crystal & space group & system & theory & remark & result \\
\hline
MoSeTe & P3m1 & two-dimensional (2D) nanosheet, 1 layer & optB88-vdW & doubtful: it includes the strain energy of another functional's geometry & formation energy -0.34 eV atom⁻¹ \\
HfTiSi2 & Pmc2_1 & - & r2SCAN & - & density of electronic states g(E) within roughly 0.2 eV on either side of the Fermi level 0.257 states/eV per atom \\